{"compound": "I41/amd HfSiO4(101) on P-4m2 HgCdTe2(100) [zincblende (110)]", "method": "r2SCAN+rVV10", "work of separation [J m-2]": 0.482, "closest atomic contact across the interface [Å]": 2.15, "interface dipole [eV]": -0.771}
{"compound": "F-43m BN(110) on Fd-3m C(110)", "method": "r2SCAN+rVV10", "closest atomic contact across the interface [Å]": 1.52}